First-principles data

According to LAK on r2SCAN geometries, a Ga atom (bonded to 4 O at 1.77 to 1.85 Å) in amorphous InGaZnO4 of low density (5.24 g/cm³) (defect-free, quenched sample 5) (remark: such values missed their lab check; a learned potential made the glass) has a NQCC C_Q for Ga-71 of -14.6 MHz.